{"formula": "non-defective Si–O bond near the interface of HfO2/SiO2 on strained Si0.75Ge0.25(001) (lattice-matched to Si)", "case": "1.7 Å into the amorphous SiO2 from interface 1, the upper (001) face of Si0.75Ge0.25 against SiO2, total charge 0, reaction: among the atoms of Si-O + H2O, a step that breaks Hf-O and O-H and forms O-H and Si-O", "xc": "RPBE", "remark": "one path at one site in one model; a more direct path may be much lower; an end point may not be fully relaxed; not checked against measurements", "E_TS relative to neutral site + H2O(g) [eV]": 1.80}